Computed values

* SrSbSe2F [Pca2_1]: r²SCAN electronic dielectric permittivity ε_el (r2SCAN meta-GGA) 8.71
* rocksalt RbH: r²SCAN electronic dielectric permittivity ε_el (r2SCAN meta-GGA) 2.64